1. Rb2AgAuBr6 (I4/mmm): r²SCAN+rVV10 shifted to the HSE06 gap computed energy difference ΔE (absorption onset minus band gap) 0.13 eV, threshold energy for direct absorption of 10 per micrometer 0.93 eV, direct optical absorption coefficient α at λ = 589 nm 35 per μm, ideal solar cell efficiency for a 0.5 μm thick absorber with direct absorption only 20.6 %
2. Ra2H2Po (I4/mmm): r²SCAN shifted to the HSE06 gap+SOC computed energy difference ΔE (absorption onset minus band gap) 0.29 eV, threshold energy for direct absorption of 10 per micrometer 3.01 eV, direct optical absorption coefficient α at λ = 589 nm 2.4 per μm, ideal solar cell efficiency for a 0.5 μm thick absorber with direct absorption only 21.6 %
3. CdTcO4I (C2/m): r²SCAN shifted to the HSE06 gap computed energy difference ΔE (absorption onset minus band gap) 0.21 eV, threshold energy for direct absorption of 10 per micrometer 2.94 eV, direct optical absorption coefficient α at λ = 589 nm 0.00 per μm, ideal solar cell efficiency for a 0.5 μm thick absorber with direct absorption only 14.5 %
4. LiTlTe2 (I-42d): r²SCAN+rVV10 shifted to the HSE06 gap computed energy difference ΔE (absorption onset minus band gap) 0.05 eV, threshold energy for direct absorption of 10 per micrometer 1.96 eV, direct optical absorption coefficient α at λ = 589 nm 17 per μm, ideal solar cell efficiency for a 0.5 μm thick absorber with direct absorption only 31.2 %
5. Co3IrSb12 (R-3): r²SCAN shifted to the HSE06 gap computed energy difference ΔE (absorption onset minus band gap) 0.26 eV, threshold energy for direct absorption of 10 per micrometer 1.63 eV, direct optical absorption coefficient α at λ = 589 nm 44 per μm, ideal solar cell efficiency for a 0.5 μm thick absorber with direct absorption only 13.4 %
6. Ba2MnTaO6 (I4/mmm): r²SCAN+U shifted to the HSE06 gap computed energy difference ΔE (absorption onset minus band gap) 0.45 eV, threshold energy for direct absorption of 10 per micrometer 4.52 eV, direct optical absorption coefficient α at λ = 589 nm 0.00 per μm, ideal solar cell efficiency for a 0.5 μm thick absorber with direct absorption only 3.9 %
7. SrPu4O12 (C2/m): r²SCAN shifted to the HSE06 gap computed energy difference ΔE (absorption onset minus band gap) 0.03 eV, threshold energy for direct absorption of 10 per micrometer 2.18 eV, ideal solar cell efficiency for a 0.5 μm thick absorber with direct absorption only 21.7 %
8. K2Au2P2Se6 (C2/m): r²SCAN+rVV10 shifted to the HSE06 gap computed energy difference ΔE (absorption onset minus band gap) 0.32 eV, threshold energy for direct absorption of 10 per micrometer 2.85 eV, direct optical absorption coefficient α at λ = 589 nm 1.4 per μm, ideal solar cell efficiency for a 0.5 μm thick absorber with direct absorption only 16.4 %
9. Tl2Bi2SnS6 (P-31m): r²SCAN+rVV10 shifted to the HSE06 gap computed energy difference ΔE (absorption onset minus band gap) 1.16 eV, threshold energy for direct absorption of 10 per micrometer 2.09 eV, direct optical absorption coefficient α at λ = 589 nm 11 per μm, ideal solar cell efficiency for a 0.5 μm thick absorber with direct absorption only 5.2 %
10. Cs2AmBr6 (P-3m1): r²SCAN+rVV10 shifted to the HSE06 gap computed energy difference ΔE (absorption onset minus band gap) 0.12 eV, threshold energy for direct absorption of 10 per micrometer 0.97 eV, direct optical absorption coefficient α at λ = 589 nm 5.0 per μm, ideal solar cell efficiency for a 0.5 μm thick absorber with direct absorption only 21.4 %
11. Cr2S3 (R-3m): r²SCAN+rVV10 shifted to the HSE06 gap computed energy difference ΔE (absorption onset minus band gap) 0.26 eV, threshold energy for direct absorption of 10 per micrometer 2.52 eV, direct optical absorption coefficient α at λ = 589 nm 0.00 per μm, ideal solar cell efficiency for a 0.5 μm thick absorber with direct absorption only 12.9 %
12. PuTaO6 (C2/m): r²SCAN shifted to the HSE06 gap computed energy difference ΔE (absorption onset minus band gap) 0.21 eV, threshold energy for direct absorption of 10 per micrometer 2.62 eV, direct optical absorption coefficient α at λ = 589 nm 0.00 per μm, ideal solar cell efficiency for a 0.5 μm thick absorber with direct absorption only 12.7 %
13. Zn2AlCr3Se8 (R-3m): r²SCAN shifted to the HSE06 gap computed energy difference ΔE (absorption onset minus band gap) 0.41 eV, threshold energy for direct absorption of 10 per micrometer 2.40 eV, direct optical absorption coefficient α at λ = 589 nm 0.19 per μm, ideal solar cell efficiency for a 0.5 μm thick absorber with direct absorption only 14.9 %
14. Ag2ScInO4 (P-3m1): r²SCAN shifted to the HSE06 gap computed energy difference ΔE (absorption onset minus band gap) 1.75 eV, threshold energy for direct absorption of 10 per micrometer 4.51 eV, direct optical absorption coefficient α at λ = 589 nm 0.00 per μm, ideal solar cell efficiency for a 0.5 μm thick absorber with direct absorption only 0.5 %
15. K5UO5 (C2/m): r²SCAN+U shifted to the HSE06 gap computed energy difference ΔE (absorption onset minus band gap) 1.76 eV, threshold energy for direct absorption of 10 per micrometer 4.98 eV, direct optical absorption coefficient α at λ = 589 nm 0.00 per μm, ideal solar cell efficiency for a 0.5 μm thick absorber with direct absorption only 0.7 %
16. SrAgBiSe3 (P21/m): r²SCAN+rVV10 shifted to the HSE06 gap computed energy difference ΔE (absorption onset minus band gap) 0.51 eV, threshold energy for direct absorption of 10 per micrometer 2.70 eV, direct optical absorption coefficient α at λ = 589 nm 1.0 per μm, ideal solar cell efficiency for a 0.5 μm thick absorber with direct absorption only 16.9 %